Simulation summary

r²SCAN molecular dynamics gives the recoil ejection of TiF from the surface of fluorinated anatase TiO2(001), with 4.7 terminal F per nm² (kick along the outward normal to the group TiF as a whole, which has 4 Ti-O bonds to the surface and whose Ti lies 1.45 Å below the highest atom, 1.28 nm² cell at 0 K, one trajectory after a recoil of 15.42 eV, the departing fragment being the kicked atoms with any ligands that hung on them, less any that have broken away) a greatest force pulling the departing fragment back of 6.92 eV/Å and a rise of the departing fragment at the peak restoring force of 1.68 angstrom.

r²SCAN molecular dynamics gives the recoil ejection of HfF5 from the surface of monoclinic HfO₂(-111), initially bare, with O replaced by 2 F at 10.7 per nm² (kick along the outward normal to the group HfF5 as a whole with ligands that it shared with its neighbours, which has 2 Hf-F and 3 F-Hf bonds to the surface and whose Hf lies 1.89 Å below the highest atom, 1.31 nm² cell at 0 K, one trajectory after a recoil of 8.789 eV, the departing fragment being the kicked atoms with any ligands that hung on them, less any that have broken away) (remark: may be off, as the trajectory didn't conserve energy well) a greatest force pulling the departing fragment back of 5.29 eV/Å and a rise of the departing fragment at the peak restoring force of 0.61 angstrom.

r²SCAN molecular dynamics gives the recoil ejection of Si(OH) from the surface of a-SiO₂ (free OH areal density 1.4 nm⁻²) (kick along the outward normal to the group Si(OH) as a whole, which has 3 Si-O bonds to the surface and whose Si lies 1.05 Å below the highest atom, 1.45 nm² cell at 0 K, one trajectory after a recoil of 20.29 eV, the departing fragment being the kicked atoms with any ligands that hung on them, less any that have broken away) (remark: a learned potential made the glass) a greatest force pulling the departing fragment back of 8.76 eV/Å and a rise of the departing fragment at the peak restoring force of 1.76 angstrom.

r²SCAN molecular dynamics gives the recoil ejection of MgF4 from the surface of F-modified MgO(100) (O → 2 F, 8.5 per nm²), initially bare (kick along the outward normal to the group MgF4 as a whole with ligands that it shared with its neighbours, which has 1 Mg-O and 6 F-Mg bonds to the surface and whose Mg is outermost, 1.41 nm² cell at 0 K, one trajectory after a recoil of 11.25 eV, the departing fragment being the kicked atoms with any ligands that hung on them, less any that have broken away) a greatest force pulling the departing fragment back of 6.16 eV/Å and a rise of the departing fragment at the peak restoring force of 0.57 angstrom.

r²SCAN molecular dynamics gives the recoil ejection of ZnF from the surface of initially clean amorphous InGaZnO₄ in which O is replaced by 2 F, 7.7 per square nanometre (kick along the outward normal to the group ZnF as a whole with ligands that it shared with its neighbours, which has 1 Zn-O, 3 Zn-F and 1 F-Ga bonds to the surface and whose Zn lies 1.01 Å below the highest atom, 1.16 nm² cell at 0 K, one trajectory after a recoil of 7.113 eV, the departing fragment being the kicked atoms with any ligands that hung on them, less any that have broken away) (remark: may be off, as the trajectory didn't conserve energy well; a learned potential made the glass) a greatest force pulling the departing fragment back of 2.72 eV/Å and a rise of the departing fragment at the peak restoring force of 0.65 angstrom.